PBEsol at r²SCAN's lattice gives interstitial lithium adjacent to boron incorporated on the silicon sublattice (Li_i–B_Si) in low quartz (silica) (charge 0, C1 but nearly C2 symmetry, local vibrational mode: the 3rd highest of 4, in a phonon gap) (remark: its lab check passed, but had no case like this) a harmonic wavenumber of 924 cm-1. r²SCAN+rVV10 predicts that a freestanding (001)-oriented rutile SnO2 (P42/mnm) film 10 cation layers thick (clean slab) (remark: this method missed its lab check) has a change from the bulk in the spacing between cation layers 1 and 2 (counted from the surface, mean of both faces) of -20.8 %, a change from the bulk in the spacing between cation layers 2 and 3 (counted from the surface, mean of both faces) of 13.2 %, a change from the bulk in the spacing between cation layers 3 and 4 (counted from the surface, mean of both faces) of -7.6 %, a change from the bulk in the spacing between cation layers 4 and 5 (counted from the surface, mean of both faces) of 5.4 % and a change from the bulk in the spacing between cation layers 5 and 6 (counted from the surface, mean of both faces) of -4.6 %.